Calculated properties

[HSE06] La₅Se₄S (space group I4/mmm, No. 139): theoretical band gap = 0.0 eV
[r2SCAN] W3Pt (space group Pm-3n): theoretical band gap = 0.0 eV